First-principles data

TiWAl6 (C2/m) by DFT-PBE → mean Al-site bond distance (CN = 12) 2.799 Å
Al3Sn (C2/m) by DFT-PBEsol → mean Al-site bond distance (CN = 12) 2.989 Å